Simulation summary

When nickel antimonide (Ni3Sb) [I4/mmm, tetragonal] is calculated with EV93, the N(E) within ~0.2 eV of E_F is 0.549 states/eV per atom.
When a 2D slab of Ag1 Ga1 P2 Se6 [P-31c, trigonal] (2-layer) is calculated with HSE06+D3, the energy of cleavage is 0.22 J/m².